Calculated properties

* Pt2NiCo3 [C2/m, no. 12]: r2SCAN meta-GGA mean density of states in a window of roughly ±0.2 eV centred on E_F 0.848 states/eV per atom, spin polarization near the Fermi level -65.96 %, Voigt–Reuss–Hill shear modulus 82.51 GPa, polycrystalline Young's modulus (Hill) 218.9 GPa, maximum spin magnetic moment on a single atom 2.092 Bohr magnetons, Hill-averaged Poisson ratio 0.327
* MoFe2B4 [Immm, no. 71], +1% biaxial strain in the (001) plane: r2SCAN meta-GGA mean density of states in a window of roughly ±0.2 eV centred on E_F 0.446 states/eV per atom, spin polarization near the Fermi level -25.14 %, maximum spin magnetic moment on a single atom 1.492 Bohr magnetons, strain energy E_s 2.919 meV/atom, average in-plane stress (tensile positive) 5.688 GPa
* TaTi2SiC4 [P3m1, no. 156], -1.5% biaxial strain in the (10-10) plane: AM05 mean density of states in a window of roughly ±0.2 eV centred on E_F 0.283 states/eV per atom
* In3Ga2N4As [I-4m2, no. 119]: DFT (PBEsol) mean density of states in a window of roughly ±0.2 eV centred on E_F 0.153 states/eV per atom
* TiPdGe [P-62m, no. 189]: DFT (PBEsol) mean density of states in a window of roughly ±0.2 eV centred on E_F 0.539 states/eV per atom
* PuPt2Si2 [P4/nmm, no. 129]: DFT-LDA (remark: not the ground state) mean density of states in a window of roughly ±0.2 eV centred on E_F 2.370 states/eV per atom, spin polarization near the Fermi level 76.75 %, maximum spin magnetic moment on a single atom 4.993 Bohr magnetons
* ScAuPd4 [F-43m, no. 216]: DFT (PBEsol) (remark: doubtful) mean density of states in a window of roughly ±0.2 eV centred on E_F 0.608 states/eV per atom
* Ca3TaO6 [C2/m], +1.5% biaxial strain in the (100) plane: MS-PBEl mean density of states in a window of roughly ±0.2 eV centred on E_F 0.891 states/eV per atom
* CaIrPb2 [Cmcm, no. 63], -1% biaxial strain in the (001) plane: DFT (PBEsol) mean density of states in a window of roughly ±0.2 eV centred on E_F 0.508 states/eV per atom, strain energy E_s 1.187 meV/atom, average in-plane stress (tensile positive) -0.773 GPa
* ZrSeTe [Immm, no. 71], at 4.5 GPa: r2SCAN+D3(BJ) mean density of states in a window of roughly ±0.2 eV centred on E_F 0.641 states/eV per atom
* CoPt [P4/nmm, no. 129]: WC mean density of states in a window of roughly ±0.2 eV centred on E_F 1.013 states/eV per atom, mean Fermi velocity ⟨v_F⟩ 3.729 10⁵ m/s, spin polarization near the Fermi level -47.38 %, maximum spin magnetic moment on a single atom 1.833 Bohr magnetons; vs experiment: CoPt (CuAuI type, P4/mmm): ordered moment 1.6 μB (for Co, atomically ordered)
* SrCd2Hg6 [Immm, no. 71]: DFT (PBEsol) mean density of states in a window of roughly ±0.2 eV centred on E_F 0.338 states/eV per atom
* Ti6NiIn [Pm-3, no. 200], at 1.5 GPa: HISS mean density of states in a window of roughly ±0.2 eV centred on E_F 0.622 states/eV per atom
* YZr2Ge4 [Immm]: r2SCAN meta-GGA mean density of states in a window of roughly ±0.2 eV centred on E_F 0.367 states/eV per atom
* Rh2Pd7 [Fmmm, no. 69]: OFR2 mean density of states in a window of roughly ±0.2 eV centred on E_F 1.720 states/eV per atom, spin polarization near the Fermi level -13.54 %, maximum spin magnetic moment on a single atom 0.833 Bohr magnetons
* In2PbC [P63/mmc, no. 194]: r2SCAN+SOC mean density of states in a window of roughly ±0.2 eV centred on E_F 0.282 states/eV per atom
* MgLa3Ce3Sn [P-4m2, no. 115]: rMS-RPBEl mean density of states in a window of roughly ±0.2 eV centred on E_F 1.914 states/eV per atom, spin polarization near the Fermi level 38.16 %, maximum spin magnetic moment on a single atom 1.070 Bohr magnetons
* CdSnZn2Te4 [C2/m]: BLYP mean density of states in a window of roughly ±0.2 eV centred on E_F 0.157 states/eV per atom
* Mo4TaN4 [I4/m]: AM05 mean density of states in a window of roughly ±0.2 eV centred on E_F 0.326 states/eV per atom
* Sc4C [Cmce, no. 64], on the lattice of Sc4O: WC mean density of states in a window of roughly ±0.2 eV centred on E_F 1.641 states/eV per atom
* Mg4Pd3Cd [R-3m, no. 166]: optPBE-vdW mean density of states in a window of roughly ±0.2 eV centred on E_F 0.359 states/eV per atom
* Cd4S3Te [C2/m, no. 12]: BLYP mean density of states in a window of roughly ±0.2 eV centred on E_F 0.125 states/eV per atom
* InAl3N2As2 [Cmm2, no. 35]: BEEF-vdW mean density of states in a window of roughly ±0.2 eV centred on E_F 0.248 states/eV per atom
* NiAuAgIn [F-43m, no. 216]: LAK mean density of states in a window of roughly ±0.2 eV centred on E_F 0.406 states/eV per atom, mean Fermi velocity ⟨v_F⟩ 9.004 10⁵ m/s